Ni3C [P6322] by GGA-PBEsol => electronic density of states near the Fermi level (within about 0.4 eV) 0.684 states/eV per atom
TaPd2 [Immm], Bi substituting for Ta, 1 in 9 by optB88-vdW => electronic density of states near the Fermi level (within about 0.4 eV) 0.623 states/eV per atom
LaRu₂In₂B [P4/mmm, tetragonal], C substitutional on B, 1 in 4 by LDA => electronic density of states near the Fermi level (within about 0.4 eV) 0.428 states/eV per atom
ScPdAuZn [F-43m], neutral Sc-on-Pd antisite, 32-atom cell by LDA => electronic density of states near the Fermi level (within about 0.4 eV) 0.588 states/eV per atom
VMoSb₄ [Cm, monoclinic], Re substitutional on Mo, 1 in 6 by HSE => electronic density of states near the Fermi level (within about 0.4 eV) 0.312 states/eV per atom
TaW₃Se₈ [Imm2, orthorhombic], neutral Ta-on-W antisite (site 2 of 2), 24-atom cell by HSE06+D3(BJ) => electronic density of states near the Fermi level (within about 0.4 eV) 0.231 states/eV per atom
diiron silicide (Fe₂Si) [P3̄m1, trigonal], Be substitutional on Si, 1 in 12 by GGA-PBEsol => electronic density of states near the Fermi level (within about 0.4 eV) 0.714 states/eV per atom, spin polarisation near the Fermi level 23.30 %, total spin moment ms of the cell 22.33 Bohr magnetons, largest atomic spin magnetic moment 2.502 Bohr magnetons
Co2Pt3Ni [P-3m1] by r2SCAN+rVV10 => electronic density of states near the Fermi level (within about 0.4 eV) 0.898 states/eV per atom, spin polarisation near the Fermi level -57.57 %, largest atomic spin magnetic moment 2.123 Bohr magnetons